DFT results

Cu3Pt2 in No. 166, (10-11) slab, 6.9 Å thick film
functional: PBEsol
mean NN distance: 2.491 Å
distance between the top and bottom atomic planes of the slab: 5.710 Å
shortest interatomic contact: 2.440 Å